Crystal	System	Theory	Remark	Result
N-substituted GaSb (F-43m, 3.12% N occupancy on the Sb site, 5.5×10²⁰ cm⁻³)	periodic array of neutral dopants, at the undoped r2SCAN+rVV10 lattice, site symmetry -43m	r2SCAN	not checked against measurements	mean N nearest-neighbour bond length 2.097 Å; deviation of the nitrogen position from the ideal site 0.00 Å; average first-nearest-neighbor (1NN) distance at the host site prior to substitution 2.643 Å
γ-polytype InSe (R3m) where N occupies 6.25% of the Se sites, dopant density 1.1 × 10²¹ cm⁻³	bulk layered crystal, periodic array of neutral dopants, site beside 3 In (in its layer's upper half, along z), at the undoped r2SCAN+rVV10 lattice, site symmetry 3m	r2SCAN+rVV10	not checked against measurements; another form is close in energy, and other methods may prefer it	mean N nearest-neighbour bond length 2.173 Å; deviation of the nitrogen position from the ideal site 0.64 Å; mag. moment/dopant 0.98 μ_B; average first-nearest-neighbor (1NN) distance at the host site prior to substitution 2.645 Å; average linear lattice expansion if the cell were free to relax -0.772 %; c-axis lattice strain upon cell relaxation -0.791 %
ZnSe (F-43m) with N on 6.25% of the Se sites (1.4×10²¹ cm⁻³)	periodic array of neutral dopants, at the undoped r2SCAN lattice, site symmetry -43m	r2SCAN	not checked against measurements	mean N nearest-neighbour bond length 1.978 Å; deviation of the nitrogen position from the ideal site 0.00 Å; average first-nearest-neighbor (1NN) distance at the host site prior to substitution 2.454 Å